Simulation summary

r2SCAN+rVV10 gives LiN₂Re (space group P6₃/mmc) a net spin moment of 0.0 μ_B/atom.
r2SCAN predicts that beta-LiSn (space group I4₁/amd) has a net spin moment of 0.0 μ_B/atom.
r2SCAN+rVV10 gives P₄Si₂W (space group R3m) a net spin moment of 0.0 μ_B/atom.
r2SCAN+rVV10 gives I₂O₃Si₂ (space group P321) a net spin moment of 0.0 μ_B/atom.
r2SCAN predicts that alpha-Mg₂O₇P₂ has a net spin moment of 0.0 μ_B/atom.
optB86b-vdW predicts that MoSe₄Ta (space group P6̄m2) has a net spin moment of 0.0 μ_B/atom.
r2SCAN gives CaEr₄Sn₄Te₁₁ (space group C2/m) (remark: 4f moments left out) a net spin moment of 0.0 μ_B/atom.
PBEsol predicts that B₃C₂Th₂ (space group Cmmm) has a net spin moment of 0.0 μ_B/atom.